Computed values

With GGA-PBE, we obtain for cubic NaLiPt4 (#216) an a-axis lattice constant of 7.510 angstrom.

Calculations on the (010) surface of Zr2GaBi (Amm2) (3.9 Å film) with GGA-PBE yield a work function Φ of 4.0 eV.

With PET-MAD-S 1.6 (machine-learned potential), we obtain for tetragonal SnGe3 (#115) a cell volume per atom of 26 Å³/atom.

Calculations on the (110) surface of zinc-blende SiGe (F-43m) (7.9 Å film, hydrogen-capped) with r2SCAN meta-GGA yield an electron affinity χ of 3.3 eV.

With GGA-PBEsol, we obtain for half-Heusler lithium zinc arsenide a cell volume per atom of 17 Å³/atom.

Calculations on Si replacing Al in monoclinic Mn2AlAs (#4) (25% Si) with GGA-PBEsol yield a net spin magnetisation per cell of 14.68 Bohr magnetons and a largest local magnetic moment (spin contribution) of 2.365 Bohr magnetons.

With RPBE, we obtain for a neutral Te monovacancy in rhombohedral BeTiCTe (#160) (28-atom cell) an average DOS within approximately ±0.4 eV of the Fermi level of 0.447 states/eV per atom.

With RPBE, we obtain for tetragonal Ti4CS (100) (#119) (6.7 Å film) a work function Φ of 2.9 eV.